Relaxed structures from a DFT study of atomic H adsorbed on Ru(10-15) precovered with 0.6 cymene per nm²

They can include metastable forms and reference structures, such as a clean host or a free molecule. Learned potentials proposed many of the starting structures, and made any amorphous part.

A slab (C10H15Ru100), relaxed in rev-vdW-DF2 with the first 50 atoms held:
125
Lattice="14.2115 0 0 -6.4626 11.9131 0 0 0 25" pbc="T T F"
Ru 7.378 0.919 6
Ru 6.086 3.301 6
Ru 4.793 5.684 6
Ru 3.501 8.067 6
Ru 2.208 10.449 6
Ru 0.273 0.148 6.134
Ru -1.02 2.53 6.134
Ru -2.312 4.913 6.134
Ru -3.605 7.296 6.134
Ru -4.897 9.678 6.134
Ru 4.793 1.058 6.803
Ru 3.501 3.441 6.803
Ru 2.208 5.824 6.803
Ru 0.916 8.206 6.803
Ru -0.377 10.589 6.803
Ru 11.899 0.287 6.937
Ru 10.607 2.67 6.937
Ru 9.314 5.053 6.937
Ru 8.022 7.435 6.937
Ru 6.729 9.818 6.937
Ru 2.208 1.198 7.607
Ru 0.916 3.581 7.607
Ru -0.377 5.963 7.607
Ru -1.669 8.346 7.607
Ru -2.962 10.729 7.607
Ru 9.314 0.427 7.741
Ru 8.022 2.81 7.741
Ru 6.729 5.192 7.741
Ru 5.437 7.575 7.741
Ru 4.144 9.957 7.741
Ru -0.377 1.338 8.411
Ru -1.669 3.72 8.411
Ru -2.962 6.103 8.411
Ru -4.254 8.485 8.411
Ru -5.547 10.868 8.411
Ru 6.729 0.567 8.544
Ru 5.437 2.949 8.544
Ru 4.144 5.332 8.544
Ru 2.852 7.714 8.544
Ru 1.559 10.097 8.544
Ru 11.25 1.477 9.214
Ru 9.957 3.86 9.214
Ru 8.665 6.242 9.214
Ru 7.372 8.625 9.214
Ru 6.08 11.008 9.214
Ru 4.144 0.706 9.348
Ru 2.852 3.089 9.348
Ru 1.559 5.471 9.348
Ru 0.267 7.854 9.348
Ru -1.026 10.237 9.348
Ru 8.677 1.624 10.011
Ru 7.381 4.001 10.007
Ru 6.086 6.384 10.005
Ru 4.792 8.77 10.006
Ru 3.506 11.156 10.009
Ru 1.57 0.846 10.121
Ru 0.275 3.234 10.106
Ru -1.018 5.618 10.124
Ru -2.31 7.99 10.119
Ru -3.603 10.385 10.12
Ru 6.079 1.761 10.796
Ru 4.786 4.138 10.797
Ru 3.494 6.522 10.804
Ru 2.203 8.904 10.801
Ru 0.908 11.289 10.793
Ru 13.167 0.982 10.933
Ru 11.88 3.354 10.933
Ru 10.584 5.751 10.951
Ru 9.308 8.132 10.957
Ru 8.004 10.498 10.954
Ru 2.182 4.26 11.646
Ru 0.89 6.648 11.649
Ru -0.406 9.036 11.64
Ru -1.69 11.422 11.644
Ru 3.472 1.887 11.652
Ru 9.293 3.501 11.739
Ru 8.002 5.872 11.709
Ru 6.7 8.268 11.709
Ru 5.415 10.647 11.738
Ru 10.585 1.116 11.751
Ru 0.872 2.025 12.328
Ru -0.415 4.399 12.328
Ru -1.696 6.762 12.332
Ru -2.955 9.194 12.318
Ru -4.31 11.573 12.33
Ru 7.971 1.247 12.47
Ru 6.679 3.618 12.469
Ru 5.386 6.001 12.47
Ru 4.108 8.402 12.485
Ru 2.801 10.778 12.467
Ru 12.586 2.201 13.086
Ru 11.317 4.554 13.083
Ru 7.405 11.772 13.083
Ru 5.486 1.428 13.233
Ru 4.193 3.809 13.234
Ru 2.904 6.16 13.244
Ru 10.002 6.953 13.161
Ru 1.575 8.614 13.242
Ru 8.685 9.344 13.159
Ru 0.331 10.973 13.232
H 3.095 7.851 14.07
H -2.099 9.79 14.275
H 5.98 6.966 14.698
H 6.928 5.489 15.08
C 9.307 6.667 15.247
C 8.054 7.331 15.18
C 8.001 8.757 15.194
C 6.792 6.55 15.329
C -3.687 7.432 15.28
C -3.732 8.863 15.295
C -4.996 9.52 15.31
H -3.308 11.679 15.255
H 7.042 9.235 15.409
C -2.448 9.661 15.35
H 9.321 5.605 15.502
H -1.002 8.015 15.518
H -2.762 6.929 15.556
H -5.053 10.563 15.617
C -2.623 11.084 15.88
H -1.65 11.601 15.866
C -1.294 8.934 16.047
H -0.408 9.587 16.064
H 6.434 6.62 16.372
H -2.996 11.082 16.918
H -1.554 8.68 17.088

A slab (C10H15Ru100), relaxed in rev-vdW-DF2 with the first 50 atoms held:
125
Lattice="14.2115 0 0 -6.4626 11.9131 0 0 0 25" pbc="T T F"
Ru 7.378 0.919 6
Ru 6.086 3.301 6
Ru 4.793 5.684 6
Ru 3.501 8.067 6
Ru 2.208 10.449 6
Ru 0.273 0.148 6.134
Ru -1.02 2.53 6.134
Ru -2.312 4.913 6.134
Ru -3.605 7.296 6.134
Ru -4.897 9.678 6.134
Ru 4.793 1.058 6.803
Ru 3.501 3.441 6.803
Ru 2.208 5.824 6.803
Ru 0.916 8.206 6.803
Ru -0.377 10.589 6.803
Ru 11.899 0.287 6.937
Ru 10.607 2.67 6.937
Ru 9.314 5.053 6.937
Ru 8.022 7.435 6.937
Ru 6.729 9.818 6.937
Ru 2.208 1.198 7.607
Ru 0.916 3.581 7.607
Ru -0.377 5.963 7.607
Ru -1.669 8.346 7.607
Ru -2.962 10.729 7.607
Ru 9.314 0.427 7.741
Ru 8.022 2.81 7.741
Ru 6.729 5.192 7.741
Ru 5.437 7.575 7.741
Ru 4.144 9.957 7.741
Ru -0.377 1.338 8.411
Ru -1.669 3.72 8.411
Ru -2.962 6.103 8.411
Ru -4.254 8.485 8.411
Ru -5.547 10.868 8.411
Ru 6.729 0.567 8.544
Ru 5.437 2.949 8.544
Ru 4.144 5.332 8.544
Ru 2.852 7.714 8.544
Ru 1.559 10.097 8.544
Ru 11.25 1.477 9.214
Ru 9.957 3.86 9.214
Ru 8.665 6.242 9.214
Ru 7.372 8.625 9.214
Ru 6.08 11.008 9.214
Ru 4.144 0.706 9.348
Ru 2.852 3.089 9.348
Ru 1.559 5.471 9.348
Ru 0.267 7.854 9.348
Ru -1.026 10.237 9.348
Ru 8.672 1.624 10.013
Ru 7.383 4.006 10.014
Ru 6.089 6.385 10.015
Ru 4.794 8.768 10.01
Ru 3.499 11.15 10.006
Ru 1.567 0.849 10.124
Ru 0.275 3.23 10.124
Ru -1.014 5.614 10.123
Ru -2.31 8 10.112
Ru -3.599 10.381 10.126
Ru 6.081 1.757 10.798
Ru 4.786 4.141 10.798
Ru 3.496 6.526 10.796
Ru 2.204 8.908 10.797
Ru 0.911 11.288 10.797
Ru 13.186 0.993 10.931
Ru 11.882 3.349 10.942
Ru 9.294 8.131 10.934
Ru 10.584 5.745 10.957
Ru 8.006 10.511 10.95
Ru 3.474 1.882 11.649
Ru 2.181 4.274 11.648
Ru 0.894 6.656 11.646
Ru -0.399 9.036 11.649
Ru -1.69 11.418 11.646
Ru 10.572 1.124 11.716
Ru 9.292 3.498 11.728
Ru 7.998 5.88 11.732
Ru 6.706 8.263 11.717
Ru 5.408 10.63 11.713
Ru 0.93 2.056 12.334
Ru -0.427 4.433 12.327
Ru -1.707 6.797 12.326
Ru -3 9.158 12.336
Ru -4.279 11.523 12.332
Ru 7.969 1.24 12.473
Ru 6.671 3.622 12.476
Ru 5.38 6.006 12.475
Ru 4.091 8.392 12.475
Ru 2.797 10.769 12.474
Ru 11.294 4.641 13.113
Ru 10.033 6.953 13.113
Ru 8.728 9.334 13.111
Ru 7.406 11.721 13.137
Ru 5.48 1.434 13.235
Ru 12.586 2.225 13.156
Ru 4.192 3.814 13.237
Ru 2.9 6.196 13.234
Ru 1.611 8.581 13.236
Ru 0.315 10.966 13.236
H 10.334 5.611 14.312
H 7.464 8.572 14.479
H 4.628 11.703 14.827
C 12.035 0.329 14.95
C 0.188 1.716 15.008
H 1.142 2.262 15.005
C 0.24 0.286 15.188
C 11.973 1.741 15.184
C 6.756 11.46 15.197
C -1.009 2.478 15.254
H -0.084 4.428 15.397
H 8.726 9.567 15.448
H 5.654 9.66 15.391
H 11.019 2.203 15.451
C 7.718 9.097 15.452
H -5.276 11.751 15.497
H -1.841 4.431 15.693
C -0.912 3.857 15.846
C 6.594 10.077 15.801
H 7.781 8.26 16.164
H -0.729 3.79 16.933
C 6.437 10.212 17.326
H 5.617 10.9 17.576
H 6.216 9.235 17.781
H 7.361 10.603 17.781

A slab (C10H15Ru100), relaxed in rev-vdW-DF2 with the first 50 atoms held:
125
Lattice="14.2115 0 0 -6.4626 11.9131 0 0 0 25" pbc="T T F"
Ru 7.378 0.919 6
Ru 6.086 3.301 6
Ru 4.793 5.684 6
Ru 3.501 8.067 6
Ru 2.208 10.449 6
Ru 0.273 0.148 6.134
Ru -1.02 2.53 6.134
Ru -2.312 4.913 6.134
Ru -3.605 7.296 6.134
Ru -4.897 9.678 6.134
Ru 4.793 1.058 6.803
Ru 3.501 3.441 6.803
Ru 2.208 5.824 6.803
Ru 0.916 8.206 6.803
Ru -0.377 10.589 6.803
Ru 11.899 0.287 6.937
Ru 10.607 2.67 6.937
Ru 9.314 5.053 6.937
Ru 8.022 7.435 6.937
Ru 6.729 9.818 6.937
Ru 2.208 1.198 7.607
Ru 0.916 3.581 7.607
Ru -0.377 5.963 7.607
Ru -1.669 8.346 7.607
Ru -2.962 10.729 7.607
Ru 9.314 0.427 7.741
Ru 8.022 2.81 7.741
Ru 6.729 5.192 7.741
Ru 5.437 7.575 7.741
Ru 4.144 9.957 7.741
Ru -0.377 1.338 8.411
Ru -1.669 3.72 8.411
Ru -2.962 6.103 8.411
Ru -4.254 8.485 8.411
Ru -5.547 10.868 8.411
Ru 6.729 0.567 8.544
Ru 5.437 2.949 8.544
Ru 4.144 5.332 8.544
Ru 2.852 7.714 8.544
Ru 1.559 10.097 8.544
Ru 11.25 1.477 9.214
Ru 9.957 3.86 9.214
Ru 8.665 6.242 9.214
Ru 7.372 8.625 9.214
Ru 6.08 11.008 9.214
Ru 4.144 0.706 9.348
Ru 2.852 3.089 9.348
Ru 1.559 5.471 9.348
Ru 0.267 7.854 9.348
Ru -1.026 10.237 9.348
Ru 8.67 1.621 10.006
Ru 7.378 4.005 10.005
Ru 6.093 6.388 10.009
Ru 4.799 8.771 10.012
Ru 3.503 11.151 10.006
Ru 1.568 0.852 10.121
Ru 0.273 3.23 10.119
Ru -1.018 5.618 10.124
Ru -2.311 7.99 10.118
Ru -3.598 10.383 10.109
Ru 6.078 1.758 10.799
Ru 4.79 4.138 10.794
Ru 3.493 6.522 10.8
Ru 2.201 8.909 10.8
Ru 0.907 11.289 10.797
Ru 9.29 8.13 10.933
Ru 8.001 10.501 10.933
Ru 13.169 0.986 10.951
Ru 11.894 3.367 10.958
Ru 10.59 5.734 10.953
Ru 2.185 4.259 11.64
Ru 0.895 6.657 11.642
Ru -0.415 9.038 11.646
Ru 10.587 1.108 11.71
Ru 3.474 1.883 11.652
Ru 9.286 3.505 11.711
Ru 8.003 5.88 11.739
Ru 5.412 10.65 11.738
Ru -1.693 11.417 11.65
Ru 6.707 8.261 11.751
Ru 0.888 1.998 12.33
Ru -0.37 4.43 12.322
Ru -1.724 6.808 12.332
Ru -3.004 9.171 12.327
Ru -4.294 11.546 12.328
Ru 7.967 1.244 12.473
Ru 6.675 3.627 12.47
Ru 5.393 6.002 12.467
Ru 4.112 8.403 12.483
Ru 2.799 10.774 12.467
Ru 9.991 7.008 13.083
Ru 8.705 9.347 13.086
Ru 7.439 11.703 13.081
Ru 5.478 1.435 13.236
Ru 12.587 2.186 13.162
Ru 4.191 3.817 13.231
Ru 11.27 4.58 13.159
Ru 2.927 6.163 13.243
Ru 1.581 8.608 13.242
Ru 0.314 10.959 13.233
H 3.083 7.837 14.08
H 0.489 5.037 14.289
H 8.564 2.206 14.688
H 9.504 0.735 15.108
C 11.884 1.908 15.246
C 10.634 2.576 15.185
C 10.586 4.002 15.197
C 9.369 1.801 15.336
C -1.106 2.668 15.279
C -1.145 4.099 15.297
C -2.407 4.761 15.311
H -0.707 6.917 15.284
H 9.629 4.484 15.412
C 0.14 4.894 15.362
H 11.896 0.846 15.502
H 1.58 3.241 15.515
H -0.183 2.162 15.557
H -2.46 5.805 15.616
C -0.034 6.31 15.91
H 0.94 6.822 15.92
C 1.292 4.157 16.052
H 2.18 4.808 16.072
H 9 1.892 16.374
H -0.426 6.295 16.941
H 1.033 3.896 17.091

A slab (C10H15Ru100), relaxed in rev-vdW-DF2 with the first 50 atoms held:
125
Lattice="14.2115 0 0 -6.4626 11.9131 0 0 0 25" pbc="T T F"
Ru 7.378 0.919 6
Ru 6.086 3.301 6
Ru 4.793 5.684 6
Ru 3.501 8.067 6
Ru 2.208 10.449 6
Ru 0.273 0.148 6.134
Ru -1.02 2.53 6.134
Ru -2.312 4.913 6.134
Ru -3.605 7.296 6.134
Ru -4.897 9.678 6.134
Ru 4.793 1.058 6.803
Ru 3.501 3.441 6.803
Ru 2.208 5.824 6.803
Ru 0.916 8.206 6.803
Ru -0.377 10.589 6.803
Ru 11.899 0.287 6.937
Ru 10.607 2.67 6.937
Ru 9.314 5.053 6.937
Ru 8.022 7.435 6.937
Ru 6.729 9.818 6.937
Ru 2.208 1.198 7.607
Ru 0.916 3.581 7.607
Ru -0.377 5.963 7.607
Ru -1.669 8.346 7.607
Ru -2.962 10.729 7.607
Ru 9.314 0.427 7.741
Ru 8.022 2.81 7.741
Ru 6.729 5.192 7.741
Ru 5.437 7.575 7.741
Ru 4.144 9.957 7.741
Ru -0.377 1.338 8.411
Ru -1.669 3.72 8.411
Ru -2.962 6.103 8.411
Ru -4.254 8.485 8.411
Ru -5.547 10.868 8.411
Ru 6.729 0.567 8.544
Ru 5.437 2.949 8.544
Ru 4.144 5.332 8.544
Ru 2.852 7.714 8.544
Ru 1.559 10.097 8.544
Ru 11.25 1.477 9.214
Ru 9.957 3.86 9.214
Ru 8.665 6.242 9.214
Ru 7.372 8.625 9.214
Ru 6.08 11.008 9.214
Ru 4.144 0.706 9.348
Ru 2.852 3.089 9.348
Ru 1.559 5.471 9.348
Ru 0.267 7.854 9.348
Ru -1.026 10.237 9.348
Ru 8.675 1.62 10.011
Ru 7.375 3.999 10.001
Ru 6.085 6.388 10.008
Ru 4.797 8.771 10.011
Ru 3.506 11.155 10.011
Ru 1.571 0.85 10.112
Ru 0.273 3.234 10.119
Ru -1.015 5.614 10.126
Ru -2.311 7.995 10.12
Ru -3.599 10.382 10.123
Ru 6.079 1.759 10.797
Ru 4.789 4.138 10.795
Ru 3.497 6.521 10.802
Ru 2.201 8.905 10.802
Ru 0.91 11.292 10.796
Ru 13.173 0.976 10.941
Ru 11.88 3.371 10.949
Ru 10.598 5.747 10.922
Ru 9.303 8.123 10.941
Ru 8.002 10.509 10.946
Ru 2.183 4.256 11.643
Ru 0.892 6.651 11.647
Ru -0.411 9.039 11.643
Ru -1.694 11.418 11.648
Ru 10.589 1.12 11.736
Ru 3.477 1.887 11.652
Ru 9.289 3.487 11.721
Ru 7.982 5.881 11.713
Ru 6.711 8.262 11.726
Ru 5.412 10.646 11.75
Ru 0.878 2.014 12.329
Ru -0.38 4.387 12.328
Ru -1.676 6.798 12.318
Ru -2.996 9.204 12.324
Ru -4.298 11.558 12.331
Ru 7.969 1.245 12.471
Ru 6.675 3.62 12.471
Ru 5.388 5.999 12.469
Ru 4.112 8.397 12.486
Ru 2.798 10.778 12.47
Ru 12.61 2.182 13.09
Ru 9.986 6.964 13.131
Ru 8.714 9.375 13.096
Ru 7.407 11.736 13.092
Ru 5.488 1.43 13.236
Ru 4.197 3.819 13.235
Ru 11.296 4.589 13.152
Ru 2.907 6.16 13.243
Ru 1.581 8.612 13.245
Ru 0.315 10.962 13.233
H 3.087 7.842 14.076
C 9.886 4.491 14.938
H 8.022 5.618 14.856
C 9.108 5.721 14.897
H 6.958 7.591 14.947
H 9.338 3.547 14.985
C -2.312 5.788 15.095
C -3.1 7.025 15.09
H 9.057 9.052 15.151
C 11.269 4.524 15.311
H -1.236 5.876 15.268
C 9.687 6.976 15.27
H -2.565 7.957 15.288
H 11.558 2.399 15.587
H -1.161 3.387 15.765
C 8.893 8.146 15.826
C 7.39 7.887 15.916
C 11.965 3.36 15.954
H 6.871 8.801 16.239
H 7.178 7.096 16.653
H 11.816 3.371 17.049
H -3.694 8.864 17.121
C 9.456 8.59 17.185
H 8.898 9.46 17.561
H 9.354 7.771 17.915

A slab (C10H14Ru100), relaxed in rev-vdW-DF2 with the first 50 atoms held:
124
Lattice="14.2115 0 0 -6.4626 11.9131 0 0 0 25" pbc="T T F"
Ru 7.378 0.919 6
Ru 6.086 3.301 6
Ru 4.793 5.684 6
Ru 3.501 8.067 6
Ru 2.208 10.449 6
Ru 0.273 0.148 6.134
Ru -1.02 2.53 6.134
Ru -2.312 4.913 6.134
Ru -3.605 7.296 6.134
Ru -4.897 9.678 6.134
Ru 4.793 1.058 6.803
Ru 3.501 3.441 6.803
Ru 2.208 5.824 6.803
Ru 0.916 8.206 6.803
Ru -0.377 10.589 6.803
Ru 11.899 0.287 6.937
Ru 10.607 2.67 6.937
Ru 9.314 5.053 6.937
Ru 8.022 7.435 6.937
Ru 6.729 9.818 6.937
Ru 2.208 1.198 7.607
Ru 0.916 3.581 7.607
Ru -0.377 5.963 7.607
Ru -1.669 8.346 7.607
Ru -2.962 10.729 7.607
Ru 9.314 0.427 7.741
Ru 8.022 2.81 7.741
Ru 6.729 5.192 7.741
Ru 5.437 7.575 7.741
Ru 4.144 9.957 7.741
Ru -0.377 1.338 8.411
Ru -1.669 3.72 8.411
Ru -2.962 6.103 8.411
Ru -4.254 8.485 8.411
Ru -5.547 10.868 8.411
Ru 6.729 0.567 8.544
Ru 5.437 2.949 8.544
Ru 4.144 5.332 8.544
Ru 2.852 7.714 8.544
Ru 1.559 10.097 8.544
Ru 11.25 1.477 9.214
Ru 9.957 3.86 9.214
Ru 8.665 6.242 9.214
Ru 7.372 8.625 9.214
Ru 6.08 11.008 9.214
Ru 4.144 0.706 9.348
Ru 2.852 3.089 9.348
Ru 1.559 5.471 9.348
Ru 0.267 7.854 9.348
Ru -1.026 10.237 9.348
Ru 8.671 1.625 10.012
Ru 7.382 4.005 10.013
Ru 6.09 6.385 10.013
Ru 4.795 8.766 10.01
Ru 3.497 11.15 10.005
Ru 1.568 0.848 10.123
Ru 0.276 3.229 10.122
Ru -1.013 5.615 10.121
Ru -2.307 8.001 10.111
Ru -3.6 10.383 10.124
Ru 6.082 1.758 10.797
Ru 4.787 4.141 10.797
Ru 3.495 6.526 10.798
Ru 2.203 8.908 10.797
Ru 0.91 11.288 10.798
Ru 13.186 0.99 10.933
Ru 10.583 5.744 10.937
Ru 9.299 8.127 10.939
Ru 8.007 10.515 10.947
Ru 11.881 3.35 10.952
Ru 3.472 1.883 11.648
Ru 2.181 4.276 11.65
Ru 0.893 6.657 11.647
Ru -1.692 11.417 11.65
Ru 10.573 1.125 11.715
Ru 9.295 3.501 11.738
Ru 7.999 5.882 11.745
Ru 6.706 8.265 11.721
Ru -0.399 9.036 11.651
Ru 5.406 10.63 11.71
Ru 0.929 2.051 12.329
Ru -0.425 4.431 12.322
Ru -1.713 6.793 12.326
Ru -2.998 9.161 12.332
Ru -4.28 11.533 12.332
Ru 7.97 1.24 12.473
Ru 6.674 3.624 12.474
Ru 5.382 6.008 12.474
Ru 4.092 8.392 12.474
Ru 2.796 10.77 12.473
Ru 11.291 4.629 13.085
Ru 10.008 6.956 13.086
Ru 8.727 9.336 13.11
Ru 7.405 11.722 13.134
Ru 5.479 1.435 13.234
Ru 12.585 2.224 13.17
Ru 4.192 3.814 13.236
Ru 2.901 6.196 13.236
Ru 1.612 8.581 13.237
Ru 0.315 10.969 13.237
H 7.564 8.607 14.575
H 4.613 11.609 14.776
C 11.98 0.295 14.919
C 11.82 1.698 15.147
C 0.026 1.852 15.055
H 0.938 2.461 15.081
C 0.178 0.414 15.173
C 6.746 11.506 15.187
H 10.823 2.098 15.346
C -1.22 2.514 15.304
H 8.798 9.716 15.442
H 1.147 0.031 15.503
H -0.439 4.519 15.53
C 7.819 9.197 15.509
H 5.731 9.666 15.462
H -2.215 4.409 15.648
C 6.657 10.137 15.84
C -1.268 3.894 15.896
H 7.945 8.406 16.264
H -1.201 3.841 16.997
C 6.517 10.322 17.362
H 5.672 10.984 17.6
H 7.43 10.767 17.787
H 6.343 9.354 17.855
